single Au adatom on Al(111) with both in-plane lattice constants reduced by 1.5% by transition-state theory on PBEsol with r2SCAN+rVV10's prefactor (remark: not checked against measurements; the prefactor is assumed, and may be tenfold off) -> rate per path of exchange with a surface atom (25 °C) 49 s⁻¹, rate per path of exchange with a surface atom (100 °C) 6200 s⁻¹, rate per path of exchange with a surface atom (250 °C) 1.5e+06 s⁻¹, rate per path of exchange with a surface atom (400 °C) 3.2e+07 s⁻¹